With DFT (LDA), we obtain for lanthanum- and cerium-doped Pca2_1 ZrO2 with the two dopants on 6.25% and 3.12% of the cation sites respectively and 1.56% of the O sites vacant for charge compensation (no applied stress, one SQS realization with cell contents Zr29La2CeO63) a mean static relative permittivity at constant strain of 27.2, a static dielectric constant along the long a axis at fixed strain of 22.6, a static dielectric constant along b at fixed strain of 28.1 and a static relative permittivity εr along the polar c-axis at constant strain of 30.9.

Calculations on the aqueous equilibrium [In(C6H5O7)(H2O)3] ⇌ [In(C6H5O7)(OH)(H2O)2]⁻ + H⁺ (ligand, in any protonation state: citrate) with r2SCAN-D4/SMD//B3LYP-D4 with no outer waters and a literature proton hydration energy (remark: the same calculation in ωB97M-V/SMD missed its lab check; the method's mean absolute error on like measurements is 4.0 log units) yield a −log Ka at 25 °C of 4.5.

Calculations on the reaction O-H* + Ru(tmm)(CO)3 → O-Ru(CO)3(tmm·H)* (Ru(tmm)(CO)3 = tricarbonyl(trimethylenemethane)ruthenium) at a full inhibitor layer of butylphosphonic acid (bound by BuPO3H2 + OH* → PC4H10O3* + H2O; 0.7 per nm²) on SiOCH, modeled as methylated amorphous SiO2 with 2.8 Si-CH3 and 1.4 OH per nm² (at a gas pressure of 10 Pa, in a 1.45 nm² simulation cell) with transition-state theory on HSE06-D3(BJ)//r2SCAN+rVV10 (remark: not checked against measurements; one patch of a glass that a learned potential made; the product can fall back, so it assumes a further step that takes 1 s; the slab may have a lower form; with estimated vibrations) yield a log10 of the net turnover frequency in s⁻¹ at 150 °C, neglecting competing reactions of -14.0, a log10 of the net turnover frequency in s⁻¹ at 250 °C, neglecting competing reactions of -13.9 and a log10 of the net turnover frequency in s⁻¹ at 350 °C, neglecting competing reactions of -13.9.

With PBE0-D3(BJ)//ωB97X-D3(BJ) (ωB97X-V for some structures), we obtain for the gas-phase ligand exchange Ru(Me-amd)2(CO)2 + AlH3 → RuH(Me-amd)(CO)2 + AlH2(Me-amd) (Me-amd: N,N'-dimethylacetamidinate) (remark: not checked against measurements) a heat of reaction ΔH at 298 K of -135.9 kJ/mol.

Calculations on an In atom (neighbours O at 2.10, 2.12, 2.20, 2.21, 2.24 and 2.35 Å; nearest metal In at 3.14 Å; 2.74 Å from the defect) at interstitial H (charge +1; as a hydroxyl; nearest metals In at 2.5 Å, Ga at 2.7 Å, In at 2.7 Å, In at 2.9 Å and Ga at 2.9 Å) in non-crystalline In–Ga–Zn oxide with [In]:[Ga]:[Zn] = 2:1:2 with LAK on r2SCAN geometries (remark: such values missed their lab check, which had only other elements; a learned potential made the glass) yield a C_Q (e²qQ/h) of ¹¹⁵In of 173 MHz and a η (EFG) of 0.32.

Calculations on interstitial H in amorphous In-Ga-Zn oxide (In:Ga:Zn = 1:4:1) (174-atom sample no. 7) with HSE06 + transition-state theory with r2SCAN prefactors (remark: a learned potential made the glass; the activation energy is too high, to judge by measurements) yield an activation energy of diffusion for the defect in the +1 charge state, 100–400 °C of 1.22 eV and a log10 of the pre-exponential factor of the diffusion coefficient in cm²/s, q = +1, from 100 to 400 °C of -2.2.

Calculations on the first transition state in the aqueous cleavage of the Ga-N bond of [Ga(OH)3-NH2]⁻ (a cluster model of GaN in an alkali) by H2O2 (keeping its O-O bond) (3 further explicit waters, etchant at 1 mol/L, a path on which the metal first binds the new group; at this point: Ga-O forms) with ωB97M-V/SMD//B3LYP-D4 yield a Wiberg bond order (WBO) of the gallium–nitrogen bond to the leaving group of 0.44, a charge of the central Ga in Knizia's intrinsic atomic orbital scheme of 1.31 e, an IAO atomic charge on the departing N atom of -0.78 e and a Wiberg bond order (WBO) of the forming gallium–oxygen bond of 0.10.

Calculations on an isolated pair of neutral Ga and Cd atoms (lowest electronic state found, relative to the separate atoms) with scalar-relativistic LDA (remark: not checked against measurements) yield a potential energy of interaction with the atoms 0.3 Å apart of 9194.0 eV, a potential energy of interaction with the atoms 0.35 Å apart of 6148.6 eV, a potential energy of interaction with the atoms 0.4 Å apart of 4302.3 eV, a potential energy of interaction with the atoms 0.45 Å apart of 3093.3 eV, a potential energy of interaction with the atoms 0.5 Å apart of 2201.7 eV and a potential energy of interaction with the atoms 0.6 Å apart of 1175.8 eV.

Calculations on MeCHO adsorbed on TiN(111), with a full layer of O in the places of the next N (associative (non-dissociative) adsorption at 1.08 nm⁻²) with r2SCAN+rVV10 (remark: an idealized termination; a bond of the surface opens) yield an adsorption-induced deformation energy of the surface of 1.49 eV, an adsorbate distortion energy of 0.19 eV, an adsorbate-surface interaction energy E_int at the adsorbed geometry of -2.32 eV and a dispersion component of the adsorption energy from the nonlocal correlation functional of -0.12 eV.

With DFT-HSE06, we obtain for O(i) in ordered Hf0.5Zr0.5O2 [Pc, monoclinic] (polar orthorhombic phase, Hf and Zr in alternate (001) planes, charge -1, spin 1/2, about C1 symmetry, nucleus: O with 2 Hf at 2.06 to 2.15 Å and 1 Zr at 2.09 Å, 2.51 Å from the atom with the most spin) (remark: this charge is never the stable one) a site-projected net spin of p character (PAW sphere) of 0.021 electrons.

Calculations on the reaction Al* + 3 F* + 3 Sn(acac)2(g) → Al vacancy + Al(acac)3(g) + 3 SnF(acac)(g) at a top Al atom (originally bonded to 5 F) on amorphous-state AlF3 (simulation cell with a 1.39 nm² cross-section parallel to the surface) with r2SCAN+rVV10 (remark: this method missed its lab check on which materials etch; one site of one small amorphous model) yield an overall reaction energy per atom removed of 2.49 eV.

With DFT-r2SCAN, we obtain for a Ga atom (with a share of the trapped electrons; neighbours O at 1.91, 1.92 and 1.93 Å; nearest metal Ga at 2.46 Å; 1.52 Å from the defect) at an O vacancy (charge 0; the missing O was bonded to 3 Ga; nearest metals Ga at 1.5 Å, Ga at 1.6 Å, Ga at 2.2 Å, Ga at 3.5 Å and Ga at 3.9 Å) in amorphous In-Ga-O with In:Ga = 1:5 (remark: such values missed their lab check; a learned potential made the glass; the sign means little, as η is near 1) a gallium-71 quadrupolar coupling C_Q of -24.1 MHz and a η (EFG) of 0.96.

Calculations on C7Re2Sc5 [Cmmm, orthorhombic] (r²SCAN meta-GGA geometry, axes labelled b, a, c from longest to shortest) with DFT-r2SCAN yield a Sharvin conductance per unit area through the (111) plane of 0.291 ×10¹⁵ S/m².

With RPBE//rev-vdW-DF2, we obtain for the reaction SiBr* + H* → HBr* + Si* on Si-terminated TaSi2(10-12) (remark: the surface itself rearranges; an earlier saddle may be higher) an Ea relative to separately adsorbed reactants of 1.74 eV.

Calculations on V(B) in zincblende boron arsenide (most favourable atomic arrangement for each defect charge) with DFT-HSE06 (remark: the spin is unsure; not checked against measurements) yield a relaxation volume for q = -1, EF at the VBM of -1.8 Å^3, a relaxation volume for q = -1, EF at the CBM of -0.7 Å^3, a (dE_f/dε_∥)_min over orientations, (001) biaxial strain, tension positive, q = -1, EF = E_VBM of -23 meV/%, a biaxial strain coefficient of the defect formation energy ((001) plane, tensile positive), highest value over all orientations, charge state -1, Fermi energy at the valence-band edge of 120 meV/%, a lowest slope of formation energy vs. tensile strain among defect orientations, uniaxial stress along [110], charge -1, Fermi level at the valence band maximum of -11 meV/% and a max. dE_f/dε over orientations (uniaxial stress ∥ [110], tensile ε > 0, q = -1, EF = E_VBM) of 59 meV/%.

With rev-vdW-DF2, we obtain for CH3N(C)CH(ads) → CH3NC(ads) + CH(ads) on Ni(111) a stretched N-C bond length in the TS geometry (bond breaking) of 1.85 angstrom, a ν_imag of the transition state (magnitude, slab frozen) of 431 1/cm, a net Bader charge on the adsorbate in the activated complex of -0.65 e and a ZPE correction to Ea,fwd of -0.06 eV.

Calculations on the etch step (*N)3SiF + HF(g) → (*N)2SiF2 + *NH (HF breaking the Si-N back bond) on amorphous Si3N4 with 4.3 NH2 and 4.3 NH per nm² (at the Si that starts bonded to F at 1.61, N at 1.74, N at 1.74 and N at 1.75 Å, whose 1.75 Å bond breaks, 1.16 nm² cell) with RPBE//r2SCAN+rVV10 (remark: r2SCAN+rVV10 missed its lab check on barriers; its edge-sharing tetrahedra may be unusually reactive; one patch of a glass that a learned potential made; one site of one small amorphous model; the surface is metastable, as it has a lower form) yield a reaction barrier measured from the adsorbed initial state of 1.87 eV, a ΔE‡ measured from the separated reactants of 1.60 eV and a ΔE‡_rev of 0.68 eV.

Calculations on an O atom (bonded to 1 In, 1 Ga and 2 Zn; 3.51 Å from the defect) at interstitial H (charge +1; as a hydroxyl; nearest metals In at 2.6 Å, In at 2.6 Å, Ga at 2.8 Å, Zn at 3.1 Å and In at 3.1 Å) in amorphous InGaZnO4 with a low mass density of 5.53 g cm⁻³ with DFT-r2SCAN (remark: not checked against measurements; a learned potential made the glass; includes a lasting rearrangement of the glass; without the cell's charged background, about 0.2 eV higher per unit of positive charge; with the core hole its sign may differ) yield an O 1s binding energy shift in the initial-state approximation, relative to the O mean in the pristine film of 0.49 eV and an initial-state contribution to the O 1s binding energy shift, referenced to the same atom with no defect present of -0.02 eV.

With DFT-r2SCAN, we obtain for an O atom (bonded to 2 Ga and 1 Zn; 3.21 Å from the defect) at interstitial H (charge -1; as H on metal; nearest metals Zn at 1.6 Å, Zn at 1.7 Å, Zn at 2.4 Å, Zn at 2.8 Å and Ga at 3.5 Å) in amorphous Ga-Zn oxide (Ga:Zn = 2:1) (remark: such values missed their lab check; a learned potential made the glass; usually not the lowest form at this charge; includes a lasting rearrangement of the glass) a ¹⁷O quadrupolar coupling constant C_Q of 5.41 MHz and a η (EFG) of 0.59.

Calculations on the reaction AsH3 → AsH2* + H* on bare Si0.5Ge0.5(100) in the p(2×2) buckled-dimer reconstruction (at a gas pressure of 10 Pa, in a 1.22 nm² simulation cell) with transition-state theory on HSE06-D3(BJ)//r2SCAN+rVV10 (remark: r2SCAN+rVV10 missed its lab check on sticking probabilities; a lower path may exist; one random arrangement of the alloy) yield an Arrhenius activation energy at 250 °C, relative to the adsorbed state of 0.30 eV, a log10[k(250 °C)/s⁻¹] for the adsorbed precursor state reacting of 9.6, a log10 of the reverse rate constant in s⁻¹ at 250 °C of 2.5 and a log10(r_fwd / s⁻¹) per site at 250 °C, reverse reaction neglected of 4.4.

Calculations on a B_Si substitutional defect at the Σ5 (310)[001] symmetric tilt GB in NiSi2 (fluorite) (0.92 nm² per solute atom) with DFT-PBEsol (remark: not checked against measurements; the fracture surfaces are metastable; the cut leaves faces that lie above the crystal's plain ones) yield a Rice-Wang strengthening energy per solute atom (positive = strengthening, negative = embrittling), solute left at its as-cleaved site of 0.40 eV.

With r2SCAN+rVV10, we obtain for the 12-cation-layer α-Al2O3(10-10) slab (corundum, R-3c) in vacuum (indexed with a = 4.8 Å, b = 4.8 Å, c = 13.0 Å, coverage of 3 NH3 per 62 Å² on each surface) (remark: not checked against measurements) a cation interlayer relaxation Δd_1,2 vs. bulk (counted from the surface inward, top and bottom averaged) of -0.4 %, a cation interlayer relaxation Δd_2,3 vs. bulk (counted from the surface inward, top and bottom averaged) of 2.7 %, a cation interlayer relaxation Δd_3,4 vs. bulk (counted from the surface inward, top and bottom averaged) of -0.8 %, a cation interlayer relaxation Δd_4,5 vs. bulk (counted from the surface inward, top and bottom averaged) of 0.3 %, a cation interlayer relaxation Δd_5,6 vs. bulk (counted from the surface inward, top and bottom averaged) of -0.2 % and a cation interlayer relaxation Δd_6,7 vs. bulk (counted from the surface inward, top and bottom averaged) of 0.3 %.

Calculations on Ni(CH2CHCH2)Cp adsorbed on Ni-terminated δ-Ni2Si(100) (axes b < a < c) with detailed balance with unit sticking on r2SCAN+rVV10//rev-vdW-DF2 (remark: the same calculation in rev-vdW-DF2 missed its lab check on binding energies) yield a log10 k_des (s⁻¹) at 200 °C of -19.0, a log10 k_des (s⁻¹) at 300 °C of -12.4 and a log10 k_des (s⁻¹) at 400 °C of -7.8.

With HISS, we obtain for an O vacancy with added F near the interface of HfO2/SiO2 on Si0.75Ge0.25(001) strained to Si (in amorphous SiO2, 0.1 Å from interface 1, where SiO2 meets the top (001) surface of Si0.75Ge0.25) (remark: one site in one model; a metastable level in HSE06; the same calculation in HSE06 missed its lab check) an ε(+1/0) − E_VBM, Si0.75Ge0.25 of 0.91 eV and an ε(0/-1) − E_VBM, Si0.75Ge0.25 of 0.64 eV.